CuAgGaBO4 [I-4, tetragonal] was studied in SevenNet-l3i5 (machine-learned potential), where its V/N equals 10.8 Å³ per atom.
Yb2NiPdSb2 [P-4m2] was studied in PBEsol (remark: doubtful: the average over energy may be far from the value at the Fermi level itself, and can even change the other way), where its density of electronic states g(E) within roughly 0.2 eV on either side of the Fermi level equals 4.519 states/eV per atom.
Within PBEsol, Sr2ZrNi3Sb4 [P-4m2] is found to have a lowest zone-center optical phonon frequency (negative if imaginary) of 39.06 cm-1.
Mg2Hf4CN [P-3m1] was studied in HSE06, where its calculated energy band gap equals 0.00 eV.